Simulation summary

[DFT-r2SCAN] orthorhombic CuRb₃Si₄(100) [Pmmn]: surface energy γ = 0.38 J m-2
[DFT-r2SCAN] trigonal Ni₈O₇ [P3̄m1]: V/N = 9.2 Å³/atom
[DFT-r2SCAN] MgRuO2(OH)2 [P63/m]: calculated VBM–CBM gap = 0.83 eV
[DFT-r2SCAN] monoclinic Mn₃Li₃O₈ [C2/c]: formation energy per atom = -2.05 eV atom⁻¹
[DFT-r2SCAN] orthorhombic Ni₂Zr₃Sc₃ [Amm2], species: H2 O2: energy release (−ΔE) on reactive uptake of H₂ = 2.25 eV per molecule, relative mass taken up as H₂ in the first step = 0.34 %, energy release (−ΔE) on reactive uptake of O₂ = 12.86 eV per molecule, relative mass taken up as O₂ in the first step = 4.0 %
[DFT-r2SCAN] tetragonal IrCaSi [P4/nmm]: incompressibility = 81 GPa
[the study of doping limits (r2SCAN, against HSE06's band edges)] TiSi5N8 [P-6]: p-type doping limit above the VBM = 0.27 eV, n-type doping limit (E_CBM − EF) = 0.04 eV
[DFT-r2SCAN] orthorhombic AlZn₂Cu [Pmm2], partner: Cu(111), face: (1 0 0): W_adh with Cu(111) (DFT, r²SCAN) = 2.29 J m-2, wetting ratio Wad/2γ with Cu(111) (r²SCAN) = 0.73
[DFT-r2SCAN] Sc14Hf15N30 [P-3m1]: net magnetization = 0.00 μB/atom
[r2SCAN+U+rVV10] Co2TaAsO6 [P-3] (remark: the magnetic order is undecided): net magnetization = 0.00 μB/atom
[DFT-r2SCAN] YSiTe3 [R-3]: calculated VBM–CBM gap = 1.33 eV
[DFT-r2SCAN] monoclinic Bi₃YO₆ [C2]: formation energy per atom = -1.89 eV atom⁻¹